According to RPBE ΔSCF on r2SCAN+rVV10 geometries, a surface Ru atom (bonded to H and 9 Ru, and to P of the adsorbate; 0.1 Å above the adsorbate-free surface's top heavy atom; one of 3 alike) beside reacted PH3 (split into P (on Ru) and 3 × H (on Ru)) on bare Ru(0001) slab (surface concentration Γ = 0.99 nm⁻²) (remark: its lab check passed, but had no case like this; other products may be lower) has a core-level Ru 3d5/2 binding energy (from the Fermi level, calibrated to one measured line) of 279.76 eV and a core-level Ru 3d5/2 binding-energy shift (relative to the substrate's own line) of -0.24 eV.